First-principles data

Ru2FeNiSi8 (space group R3m, #160) was studied in SevenNet-l3i5 (machine-learned potential), where its bulk modulus B0 equals 149 GPa.